We ran r2SCAN on a (101)-oriented B9 Be1 H3 O16 surface in P1, triclinic and found that its surface formation energy is 0.63 J m-2.
We ran r2SCAN on the (110) surface plane of copper cobalt selenide (Cu9Co8Se16) in I-42m, tetragonal and found that its surface formation energy is 0.51 J m-2.
When the (10-17) surface of Y2Mn3Si in R-3m is calculated with r2SCAN, the surface formation energy is 1.28 J m-2.
We ran r2SCAN on the (21-30) surface of Ta5CN4 in P-6m2 and found that its surface formation energy is 3.20 J m-2.
We ran r2SCAN on the (110) surface plane of zirconium platinum silicide (Zr4PtSi4) in P2_1/c, monoclinic and found that its surface formation energy is 1.50 J m-2.
We ran r2SCAN+rVV10 on the (101) surface plane of barium arsenide (Ba2As) in I4/mmm, tetragonal and found that its surface formation energy is 0.47 J m-2.
We ran r2SCAN on a (111)-oriented cubic perovskite BaCoO3 surface (remark: perhaps lowered by a distortion) and found that its surface formation energy is 0.61 J m-2.
When a (101)-oriented Co2 In2 Pd2 Sb1 Zr3 surface in I-4m2, tetragonal is calculated with r2SCAN+rVV10, the surface formation energy is 1.91 J m-2.